Computed values

When a neutral H interstitial defect (H_i) in USbTe in P4/nmm (calculated in a cell of 24 atoms) is calculated with DFT-PBEsol, the mean density of states in a window of roughly ±0.4 eV centred on EF is 2.053 states/eV per atom, the spin polarization around the Fermi energy is 86.55 %, the cell spin magnetic moment is 19.6 μB and the largest atomic spin magnetic moment is 2.312 μB.
When a Ru2CoAl3(100) slab in P4/nmm (4.1 Å slab) is calculated with DFT-PBEsol, the mean nearest-neighbour distance is 2.489 angstrom, the vertical distance between the film's topmost and bottommost nuclei is 2.491 angstrom and the separation of the closest pair of atoms is 2.471 angstrom.